- baddeleyite (O₂Zr), hydrogen interstitial defect, charge 0, spin 1/2, about C1 symmetry, nucleus: Zr with 7 O at 2.08 to 2.26 Å, 3.24 Å from the atom with the most spin: HSE (remark: hardly checked against measurements for such a metal; this charge is never the stable one; much of the isotropic part may be the PAW potential's error; the isotropic part is numerically unsure by about 3 MHz; the orbital term is left out, and may be large; the isotropic part lacks core polarization) isotropic ⁹¹Zr hyperfine coupling a 23.0 MHz
- HfO₄Zr (Pc, #7), lanthanum substitutional on hafnium, polar orthorhombic phase, Hf and Zr in alternate (001) planes, charge +1, spin 1, about C1 symmetry, nucleus: Zr with 7 O at 2.03 to 2.28 Å, 7.62 Å from the atom with the most spin: DD-PBE0 on HSE06 geometries (remark: a lower, rearranged state exists; the defect's images may have set the spin's place; the isotropic part is numerically unsure by about 3 MHz; the isotropic part lacks core polarization) isotropic ⁹¹Zr hyperfine coupling a -6.94 MHz
- O₄SiZr (I4₁/amd, #141), zirconium vacancy defect, charge -3, spin 1/2, about Cs symmetry, nucleus: Zr with 8 O at 2.13 to 2.28 Å, 4.59 Å from the atom with the most spin: DD-PBE0 on HSE06 geometries (remark: this charge is never the stable one; the state is in doubt; the isotropic part is numerically unsure by about 3 MHz; the isotropic part lacks core polarization) isotropic ⁹¹Zr hyperfine coupling a 0.90 MHz